Simulation summary

4H-SiC in P63mc, C on Si's site next to interstitial C, 4H polytype, charge +1, spin 1/2, on the quasi-cubic site of Si, about Cs symmetry, nucleus: Si with 4 C at 1.87 to 1.89 Å, 2.75 Å from the atom with the most spin, mean of 2 alike | HSE (remark: the isotropic part lacks core polarization) | ²⁹Si Fermi contact term -58.4 MHz | anisotropic part b of the silicon-29 hyperfine interaction (where A∥ = a + 2b) -4.95 MHz